AgAuZn4 (C2/m); r2SCAN; formation energy from the elements -0.10 eV/atom
A-site-ordered perovskite YMn3Al4O12; r2SCAN+U shifted to the HSE06 gap; refractive index n (λ → ∞) 2.03; electronic part of the relative permittivity (εel) 4.11; index of refraction at 589 nm 2.08; Abbe number 29; direct absorption edge (α = 1 μm⁻¹) 4.49 eV; computed onset–gap separation (E_onset − E_gap) 0.08 eV
CoRhZnGa (F-43m); r2SCAN; bulk modulus B0 171 GPa
GdNiIn2 (Cmcm); r2SCAN; mean atoms-in-molecules (AIM) charge on Gd 1.44 e; mean atoms-in-molecules (AIM) charge on Ni -0.84 e; mean atoms-in-molecules (AIM) charge on In -0.30 e
CaGeTe2 (P4/mmm); r2SCAN+rVV10; Ca–Te nearest-neighbor distance 3.08 Å; Ge–Te nearest-neighbor distance 3.08 Å
LaPd2Zn2 (C2/m); r2SCAN; lightness in the CIE L*a*b* color space 78; a* (CIELAB colour) 8; b* (CIELAB color) 6; CIELAB chroma C* 10
CuCrTaO6 (P42nm); r2SCAN+U; net magnetic moment μ 0.00 μB/atom
Ce3Pa2PuN6 (C2/m); r2SCAN; Fermi-level DOS projected onto N 2p orbitals (per eV per N atom) 0.027
CaPt2Si (P6222); r2SCAN; 5d orbital population per Pt atom (occupied states) 9.1; barycentre of the filled part of the Pt 5d band referenced to the Fermi energy -3.80 eV; 3p orbital population per Si atom (occupied states) 3.1; barycentre of the filled part of the Si 3p band referenced to the Fermi energy -4.09 eV
CuAuF6 (R-3); r2SCAN shifted to the HSE06 gap; computed onset–gap separation (E_onset − E_gap) 0.22 eV; direct absorption edge (α = 10 μm⁻¹) 1.52 eV; 589 nm absorption coefficient due to k-conserving transitions 57 per μm; limiting efficiency of a 0.5-micrometre-thick solar cell based on the direct absorption spectrum 26.3 %
ScPt5Al (P4/mmm); r2SCAN; unscreened free-electron (Drude) plasma energy 4.90 eV; minimum Drude plasma frequency over polarization directions 4.22 eV; lowest plasmon energy ħω_pl 21.66 eV; absorptance averaged over the solar spectrum in the opaque limit 41 %; visible transmittance T_vis at a film thickness of 10 nm 15 %; width of the photon-energy range with hyperbolic dispersion 0.00 eV
LaMg3In2 (C2/m); r2SCAN; real part of the dielectric function at 633 nm -8.1; Im(ε) at 633 nm 29
Hf2Ti3TaN6 (C2/m); r2SCAN; shear modulus of elasticity 168 GPa; modulus of elasticity in tension 421 GPa; negative ratio of transverse to axial strain 0.25; mass per unit volume 10.2 g/cm^3; bulk modulus (K) 285 GPa; universal anisotropic index 0.28
MnNiRuGe (F-43m); r2SCAN; bulk modulus B0 204 GPa
NbVW4 (P4/mmm); r2SCAN; Fermi-level DOS projected onto Nb 4d orbitals (per eV per Nb atom) 0.30; Fermi-level DOS projected onto V 3d orbitals (per eV per V atom) 0.42; Fermi-level DOS projected onto W 5d orbitals (per eV per W atom) 0.24
Y4Co2In5 (P2/m); r2SCAN; 4d orbital population per Y atom (occupied states) 2.2; barycentre of the filled part of the Y 4d band referenced to the Fermi energy -1.96 eV; 3d orbital population per Co atom (occupied states) 7.8; barycentre of the filled part of the Co 3d band referenced to the Fermi energy -2.00 eV; 5s orbital population per In atom (occupied states) 1.1; barycentre of the filled part of the In 5s band referenced to the Fermi energy -5.59 eV